Simulation summary

With r²SCAN+SOC, we obtain for Pb$_{In}$ (next to 12 Cu, 3 In and 1 Mg) in MgCu$_8$In$_3$ in P3m1 (1 in 9) a N(E) within ~0.4 eV of E$_F$ of 0.234 states/eV per atom.